DFT results

| Formula | Symmetry | Case | Method | Result |
|---|---|---|---|---|
| FePtCu3 | No. 8 | - | PBEsol+DMFT | maximum long-time d-shell magnetic moment in the paramagnetic phase 2.382 Bohr magnetons; max. instantaneous d moment 2.652 Bohr magnetons |
| RuO2 | P42/mnm | - | PBEsol+DMFT | maximum long-time d-shell magnetic moment in the paramagnetic phase 0.675 Bohr magnetons; max. instantaneous d moment 1.669 Bohr magnetons |
| scheelite-type CaMoO4 | No. 88 | Cr_Ca, 1 out of 4 | PBEsol+DMFT | maximum long-time d-shell magnetic moment in the paramagnetic phase 3.893 Bohr magnetons; max. instantaneous d moment 3.943 Bohr magnetons |
| Mn2Fe4CoNi4Pd | No. 25 | - | PBEsol+DMFT | maximum long-time d-shell magnetic moment in the paramagnetic phase 3.364 Bohr magnetons; max. instantaneous d moment 3.558 Bohr magnetons |
| FeCo2Ga | No. 225 | Sb_Fe, 1 out of 8 | PBEsol+DMFT | maximum long-time d-shell magnetic moment in the paramagnetic phase 2.596 Bohr magnetons; max. instantaneous d moment 2.794 Bohr magnetons |
| MoN | No. 194 | - | PBEsol+DMFT | maximum long-time d-shell magnetic moment in the paramagnetic phase 0.080 Bohr magnetons; max. instantaneous d moment 1.669 Bohr magnetons |
| Zr6FeSb2 | P-62m | - | PBEsol+DMFT | maximum long-time d-shell magnetic moment in the paramagnetic phase 0.419 Bohr magnetons; max. instantaneous d moment 1.822 Bohr magnetons |
| FeTi2Si2 | P4/mbm | - | PBEsol+DMFT | maximum long-time d-shell magnetic moment in the paramagnetic phase 1.140 Bohr magnetons; max. instantaneous d moment 1.979 Bohr magnetons; quasiparticle mass enhancement 2.418 |